- orthorhombic Sr₂Pd₂Ge(100) surface (space group Fdd2), half a plane of Ge termination above Sr: r2SCAN meta-GGA work function 2.95 eV
- Ni2RhS4 (space group Imma), (101) surface, ending in half a plane of Ni over Ni and 3 S: r2SCAN meta-GGA work function 4.98 eV
- CeRu4P12 (space group Im-3), (110) surface, ending in half a plane of P over P: r2SCAN meta-GGA work function 5.05 eV
- tetragonal In₂BiSb(101) surface (space group I4̄2d), half a plane of In termination above Bi: r²SCAN+rVV10 work function 4.17 eV
- MgAg2Zn (space group Fm-3m), (100) surface, ending in half a plane of Ag over MgZn: r2SCAN meta-GGA work function 4.11 eV
- hexagonal SrPt₃Al₂(112̄1) surface (space group P6/mmm), half a plane of Pt termination above SrPt₂Al₂: r2SCAN meta-GGA work function 3.96 eV
- rhombohedral Fe₃Al₁₃(112̄0) surface (space group R3c), 2 Al termination above Fe: r2SCAN meta-GGA work function 4.13 eV
- hexagonal LaRhSn(101̄0) surface (space group P6̄2m), La termination above Rh: r2SCAN meta-GGA work function 2.67 eV
- monoclinic GdCu₂O₄(110) surface (space group C2/c), half a plane of Cu termination above GdO: r2SCAN meta-GGA work function 4.92 eV
- tetragonal LaNi₂Ge₂(101) surface (space group I4/mmm), half a plane of La termination above Ni: r2SCAN meta-GGA work function 3.04 eV
- orthorhombic tricopper germanide(010) surface, 2 Cu termination above CuGe: r2SCAN meta-GGA work function 4.50 eV; vs experiment: Cu3Ge (Pmmn): work function 4.47 eV (epitaxial film on sapphire, average value, Kelvin probe force microscopy)
- cubic Rh₂MnAl(111) surface (space group Fm3̄m), half a plane of Rh termination above Mn: r2SCAN meta-GGA work function 4.22 eV
- monoclinic BaCuS₃(100) surface (space group P2₁), S termination above Ba: r²SCAN+rVV10 work function 5.19 eV
- orthorhombic Fe₁₅Ge(001) surface (space group Cmmm), Fe₃Ge termination above 4 Fe: r2SCAN meta-GGA work function 4.45 eV
- cubic Laves phase HfW₂(111) surface, half a plane of W termination above Hf: r2SCAN meta-GGA work function 3.08 eV
- Fe2Al (space group P-3m1), (10-10) surface, ending in half a plane of Al over Fe: r2SCAN meta-GGA work function 4.64 eV
- hexagonal YMgCu₂(101̄0) surface (space group P6₃/mmc), 2 Mg termination above YCu₂: r2SCAN meta-GGA work function 3.38 eV
- orthorhombic Y₃MgRuIr₂Zn₂(011) surface (space group Amm2), Ir termination above Y: r2SCAN meta-GGA work function 3.60 eV
- trigonal Co₂Ga₃(0001) surface (space group P3̄m1), Ga termination above Co: r2SCAN meta-GGA work function 4.73 eV
- Ca5Ir3O12 (space group P-62m), (21-30) surface, ending in CaO over Ca (out of CaIr), O, CaO (out of CaO2) and CaIr: r2SCAN meta-GGA work function 2.96 eV
- rhombohedral Mg₂PtZn₃(101̄1) surface (space group R3̄m), half a plane of Mg termination above PtZn₂: r2SCAN meta-GGA work function 3.85 eV
- rhombohedral Y₈SiAs₄S₃(0001) surface (space group R3̄m), half a plane of Y termination above 4 As: r2SCAN meta-GGA work function 2.15 eV
- AuCu3-type ScIn₃(110) surface (space group Pm3̄m), 2 In termination above ScIn: r2SCAN meta-GGA work function 4.07 eV
- cubic Ca₆In₂O(110) surface (space group Fm3̄m), Ca₂In₂O termination above 2 Ca: r2SCAN meta-GGA work function 2.97 eV
- CaPd3O4 (space group Pm-3n), (100) surface, ending in half a plane of CaPd2 over PdO4: r2SCAN meta-GGA work function 3.68 eV
- rhombohedral Mg₄PdPt₂Ag(101̄1) surface (space group R3̄m), Ag termination above Mg: r2SCAN meta-GGA work function 3.79 eV
- monoclinic ordered W₀.₇₅Mo₀.₂₅(010) surface (space group P2/m), 2 W termination above WMo: r2SCAN meta-GGA work function 4.86 eV
- tetragonal Hf₄CuP(100) surface (space group P4/mcc), Cu termination above Hf: r2SCAN meta-GGA work function 3.97 eV
- Sc5SiS4 (space group I4/m), (100) surface, ending in half a plane of ScS over ScS and ScSi: r2SCAN meta-GGA work function 3.08 eV
- monoclinic Hf₅S₈(201̄) surface (space group C2/m), half a plane of Hf termination above 4 S: r2SCAN meta-GGA work function 3.61 eV
- tetragonal Ti₂Ir(101) surface (space group I4/mmm), Ti termination above Ir: r2SCAN meta-GGA work function 3.27 eV
- orthorhombic TaMnIrPt(111) surface (space group Pmmm), TaMnIrPt termination above TaMnIrPt: r2SCAN meta-GGA work function 4.71 eV